Calculated properties

diamond cubic Si (Fd-3m), interstitial Ga, charge +1, atom: Ga with 10 Si at 2.49 to 2.78 Å, part of the defect / PBEsol ΔSCF on r2SCAN geometries (remark: such values missed their lab check, which had only other elements; one k-point can split like atoms by about 0.3 eV) / Ga 2p BE shift referenced to the gallium-on-silicon defect with charge -1 1.58 eV
amorphous indium gallium zinc oxide with an atomic ratio of In:Ga:Zn = 3:1:1, O atom (bonded to 4 In at 2.12 to 2.41 Å), undefected host, quenched structure no. 2 / LAK on r2SCAN geometries (remark: such values missed their lab check; a learned potential made the glass) / ¹⁷O quadrupole coupling C_Q (eQV_zz/h) 2.99 MHz
(0001) surface of β-Si$_3$N$_4$ bearing 6.0 NH$_2$ and 6.0 NH per square nanometer, band of the Si-N stretch of NH2 bonded to Si (mixed with the motion of the slab's own bonds; one mode per cell) at the reacting site before the step N-H* + SiMe3Cl → N-SiMe3* + HCl, cell area 1.5 nm² / PBEsol / average bond length for the stretching mode 1.732 Å
amorphous InGaZnO$_4$ quenched at 3 K/ps, In atom (bonded to 5 O; 3.76 Å from the defect) at an O vacancy (charge +2; the missing O was bonded to 2 Ga and 2 Zn; nearest metals Ga at 2.1 Å, Zn at 2.2 Å, Zn at 2.3 Å, Ga at 2.3 Å and In at 3.4 Å) / HSE06 on r2SCAN geometries (remark: such values missed their lab check, which had only other elements; a learned potential made the glass) / ¹¹⁵In quadrupolar coupling constant C_Q -295 MHz
amorphous HfO2 with 6.7 OH per nm², reaction O-H* + AlMe2(OiPr) → O-AlMe2* + iPrOH (AlMe2(OiPr) = isopropoxodimethylaluminium), 1.19 nm² cell, gas at 10 Pa / transition-state theory on r2SCAN+rVV10 (remark: this method missed its lab check on sticking probabilities; includes a rearrangement of the surface; one patch of a glass that a learned potential made) / Arrhenius activation energy for reaction from the adsorbed state (250 °C) 0.36 eV / log10 of the frequency factor for reaction of the adsorbed molecule in s⁻¹ at 250 °C 12.8 / log k (base 10, k in s⁻¹) for the surface reaction from the adsorbed state at 250 °C 9.4
SiH$_3$(ads) → SiH$_2$(ads) + H(ads) on the W(110) surface / optB88-vdW//rev-vdW-DF2 (remark: not checked against measurements) / reaction energy at infinite separation of the adsorbed species -0.35 eV
F/HfN(100) adlayer system with atomic F on the mixed Hf/N termination, surface cell area 1.03 nm² / rev-vdW-DF2 (remark: not checked against measurements; the surface itself rearranges; the program warned about an electronic state; may be far too high, as forms that rebuild the surface were set aside) / mean formation energy per adsorbate at 19.5 per nm², against F$_2$(g) -4.14 eV
isolated Rb⁰–I⁰ atom pair, lowest electronic state identified / scalar-relativistic r2SCAN / HOMO level at 0.7 Å separation -3.94 eV / HOMO level at 0.8 Å separation -3.38 eV / HOMO level at 0.9 Å separation -3.06 eV / HOMO level at 1 Å separation -2.72 eV / HOMO level at 1.1 Å separation -2.34 eV / HOMO level at 1.2 Å separation -2.89 eV
diffusion of C toward the bulk at the Al/Co-terminated CoAl(110) surface, from the most stable adsorbed state of C to its most stable absorbed state at depth ≤ 2.15 Å, at 1.5 atoms/nm² / RPBE + harmonic transition-state theory on rescaled rev-vdW-DF2 geometries and vibrations (remark: not checked against measurements) / base-10 logarithm of the rate constant in s⁻¹ at 200 °C -1.0 / base-10 logarithm of the rate constant in s⁻¹ at 300 °C 1.5 / base-10 logarithm of the rate constant in s⁻¹ at 400 °C 3.2
an isolated pair of neutral Ca and Re atoms, lowest electronic state found, relative to the separate atoms / scalar-relativistic Hartree-Fock (remark: not checked against measurements; lacks spin-orbit coupling, which matters here) / two-body interaction energy at 1 Å separation 147.8 eV / two-body interaction energy at 1.1 Å separation 95.91 eV / two-body interaction energy at 1.2 Å separation 63.87 eV / two-body interaction energy at 1.3 Å separation 42.89 eV / two-body interaction energy at 1.4 Å separation 29.15 eV / two-body interaction energy at 1.5 Å separation 20.26 eV
reaction CH$_2$OH(g) → HCHO(g) + H(g), parent molecule: hydroxymethyl radical / PBE0-D3(BJ)//ωB97X-D3(BJ) (remark: not checked against measurements) / BDE(0 K) 1.35 eV
gaseous di-sec-butylamine (HNsBu2), C atom (bonded to H, N and 2 C; one of 2 alike), free molecule / HSE06 ΔSCF on r2SCAN+rVV10 geometries / C 1s core ionization energy (vacuum-level reference, calibrated using one measured peak) 291.03 eV / C 1s CLS relative to C coordinated to 4 H in an isolated CH$_4$ molecule 0.19 eV